DFT results

compound & space group & system & method & ¹⁴N isotropic hyperfine coupling constant [MHz] & ¹⁴N dipolar HFCC A$_{dip}$ (A∥ = A$_{iso}$ + 2A_dip) [MHz] & ¹⁴N nuclear quadrupole coupling constant [MHz] & net unpaired spin inside the atomic Voronoi polyhedron [electrons] \\
\hline
wurtzite aluminium nitride & P6$_3$mc, hexagonal & complex of a S dopant on a N site and a S dopant on a N site, charge -1, spin 1/2, about Cs symmetry, nucleus: N with 4 Al at 1.83 to 1.89 Å, 1.89 Å from the atom with the most spin, mean of 2 alike & PBEsol on HSE06 geometries & 36.0 & 1.62 & -0.57 & 0.049 \\